DFT results

1. Eu2STe in Pmc21, #26: DFT-PBEsol theoretical density 6.323 g/cm^3, nearest-neighbor distance averaged over all atoms 2.873 Å, lattice parameter along the a axis 4.184 Å, unit-cell parameter b 7.785 Å, c-axis lattice parameter 7.475 Å, mean radius of the first coordination shell around the europium site 2.996 Å
2. CuWSe4 in P2/c, #13: DFT-r2SCAN theoretical density 7.384 g/cm^3, nearest-neighbor distance averaged over all atoms 2.436 Å, lattice parameter along the a axis 5.484 Å, unit-cell parameter b 7.408 Å, c-axis lattice parameter 6.237 Å, lattice parameter β (conventional cell) 91.07 °
3. Pd3Si4 in C2/m, #12: DFT-r2SCAN theoretical density 6.495 g/cm^3, nearest-neighbor distance averaged over all atoms 2.438 Å, lattice parameter along the a axis 11.95 Å, unit-cell parameter b 3.671 Å, c-axis lattice parameter 5.053 Å, lattice parameter β (conventional cell) 95.56 °
4. CsRbI2O6 in Pm, #6: DFT-HSE06 theoretical density 4.697 g/cm^3, nearest-neighbor distance averaged over all atoms 2.070 Å, lattice parameter along the a axis 4.632 Å, unit-cell parameter b 6.565 Å, c-axis lattice parameter 6.606 Å, lattice parameter β (conventional cell) 90.64 °
5. Cr2ZrS4 in C2/m, spins alternating (001) planes: DFT-r2SCAN theoretical density 4.175 g/cm^3, nearest-neighbor distance averaged over all atoms 2.433 Å
6. MnSn2 in I4/mmm, #139: DFT-PBEsol (remark: not the ground state) theoretical density 7.771 g/cm^3, nearest-neighbor distance averaged over all atoms 2.851 Å, lattice parameter along the a axis 3.190 Å, c-axis lattice parameter 12.28 Å, average distance from the Sn site to its 10 nearest neighbors 3.113 Å
7. BaRhSi in P213, #198, -2% biaxial strain in the (110) plane: DFT-r2SCAN theoretical density 6.172 g/cm^3, nearest-neighbor distance averaged over all atoms 2.562 Å, shortest Si–neighbor distance in the first coordination shell 2.350 Å, maximum distance from Si to its first-shell neighbors 2.385 Å, out-of-plane strain ε⊥ for the (110) orientation 2.661 %
8. AsSeF in P21: rVV10 theoretical density 4.567 g/cm^3, nearest-neighbor distance averaged over all atoms 2.053 Å, lattice parameter along the a axis 4.242 Å, unit-cell parameter b 5.667 Å, c-axis lattice parameter 5.578 Å, lattice parameter β (conventional cell) 110.3 °
9. Hf2ZrSnO8 in I-42m: DFT-PBEsol theoretical density 8.671 g/cm^3, nearest-neighbor distance averaged over all atoms 2.033 Å, lattice parameter along the a axis 5.053 Å, c-axis lattice parameter 10.42 Å, average distance from the Sn site to its 4 nearest neighbors 1.987 Å
10. Mn4Ru8SbAs3 in Pm-3m, #221, -0.75% uniaxial strain along [001]: DFT-PBEsol theoretical density 10.53 g/cm^3, nearest-neighbor distance averaged over all atoms 2.571 Å, shortest Ru–neighbor distance in the first coordination shell 2.541 Å, maximum distance from Ru to its first-shell neighbors 3.085 Å, strain averaged over the two transverse directions 0.261 %
11. Sn2TiSe3Te3 in Cm, #8: r2SCAN+rVV10 theoretical density 5.890 g/cm^3, nearest-neighbor distance averaged over all atoms 2.700 Å, lattice parameter along the a axis 14.63 Å, unit-cell parameter b 3.834 Å, c-axis lattice parameter 9.393 Å, average distance from the Sn site to its 6 nearest neighbors 2.803 Å
12. FeIr4Ni2Pd in Pm, #6: DFT-r2SCAN theoretical density 16.24 g/cm^3, nearest-neighbor distance averaged over all atoms 2.609 Å, lattice parameter along the a axis 4.576 Å, unit-cell parameter b 2.701 Å, c-axis lattice parameter 8.859 Å, lattice parameter β (conventional cell) 101.7 °
13. Ni2CuSn in Fm-3m, #225, +2% uniaxial strain along [110]: DFT-r2SCAN theoretical density 9.596 g/cm^3, nearest-neighbor distance averaged over all atoms 2.561 Å, shortest Sn–neighbor distance in the first coordination shell 2.563 Å, maximum distance from Sn to its first-shell neighbors 2.567 Å, strain averaged over the two transverse directions -0.868 %
14. BaSrScRuO6 in F-43m, #216: DFT-r2SCAN (remark: not the ground state) theoretical density 5.907 g/cm^3, nearest-neighbor distance averaged over all atoms 2.145 Å, lattice parameter along the a axis 8.067 Å, average distance from the Ru site to its 6 nearest neighbors 1.951 Å
15. NiAu in R-3m, #166: DFT-PBEsol theoretical density 15.22 g/cm^3, nearest-neighbor distance averaged over all atoms 2.644 Å, lattice parameter along the a axis 2.763 Å, c-axis lattice parameter 12.65 Å, average distance from the Ni site to its 12 nearest neighbors 2.704 Å
16. Sc2Ga3 in Immm, #71: DFT-r2SCAN theoretical density 5.301 g/cm^3, nearest-neighbor distance averaged over all atoms 2.654 Å, lattice parameter along the a axis 3.895 Å, unit-cell parameter b 5.709 Å, c-axis lattice parameter 8.426 Å, mean radius of the first coordination shell around the gallium site 2.793 Å
17. Na2LaYTe4 in P2/m: DFT-HSE06 theoretical density 4.905 g/cm^3, nearest-neighbor distance averaged over all atoms 3.159 Å, lattice parameter along the a axis 7.824 Å, unit-cell parameter b 4.515 Å, c-axis lattice parameter 7.954 Å, lattice parameter β (conventional cell) 109.1 °
18. Pt5Ni4Au in P4/mmm, #123: DFT-PBEsol theoretical density 17.37 g/cm^3, nearest-neighbor distance averaged over all atoms 2.604 Å, lattice parameter along the a axis 2.708 Å, c-axis lattice parameter 18.35 Å, average distance from the Au site to its 12 nearest neighbors 2.826 Å
19. CuSnSb in P3m1, #156: DFT-PBEsol theoretical density 7.603 g/cm^3, nearest-neighbor distance averaged over all atoms 2.615 Å, lattice parameter along the a axis 4.006 Å, c-axis lattice parameter 4.778 Å, average distance from the Cu site to its 6 nearest neighbors 2.628 Å
20. BaTi2GaO6 in Cm, #8: DFT-r2SCAN theoretical density 5.721 g/cm^3, nearest-neighbor distance averaged over all atoms 2.001 Å, lattice parameter along the a axis 9.237 Å, unit-cell parameter b 5.707 Å, c-axis lattice parameter 5.358 Å, lattice parameter β (conventional cell) 125.0 °
21. MnCo5Ga6 in Cmmm: DFT-PBEsol theoretical density 9.159 g/cm^3, nearest-neighbor distance averaged over all atoms 2.453 Å, lattice parameter along the a axis 4.000 Å, unit-cell parameter b 12.02 Å, c-axis lattice parameter 5.790 Å, average distance from the Ga site to its 8 nearest neighbors 2.471 Å
22. Hf3CrSe8 in P-3m1, #164: r2SCAN+rVV10 theoretical density 7.043 g/cm^3, nearest-neighbor distance averaged over all atoms 2.602 Å, lattice parameter along the a axis 7.374 Å, c-axis lattice parameter 6.104 Å, average distance from the Hf site to its 6 nearest neighbors 2.652 Å
23. Ta2Nb2Ru5Co in C2/m, #12: DFT-r2SCAN theoretical density 12.29 g/cm^3, nearest-neighbor distance averaged over all atoms 2.602 Å
24. Pb2W2N5 in C2/m, #12: DFT-PBEsol theoretical density 9.614 g/cm^3, nearest-neighbor distance averaged over all atoms 2.018 Å, lattice parameter along the a axis 12.04 Å, unit-cell parameter b 3.713 Å, c-axis lattice parameter 6.593 Å, lattice parameter β (conventional cell) 92.73 °